* Al3As2Sb (P3m1), substitutional tin on the antimony site, site fraction 1/4: PBEsol lattice constant a 4.104 Å, lattice constant c 10.25 Å, mean distance from the doped site to its 4 nearest neighbours 2.615 Å, change in volume per atom -0.226 %